compound & space group & case & theory & result \\
\hline
BiCuBa (110) & I4_1md & 5.0 Å film & HISS & electron affinity χ 3.09 eV \\
Cd2PbSe3 & C2/c & neutral V_Cd (site 1 of 2), 36-atom cell & r2SCAN & computed widest band gap in the vicinity of the Fermi level 0.429 eV; computed energy gap between occupied and unoccupied states 0.000 eV \\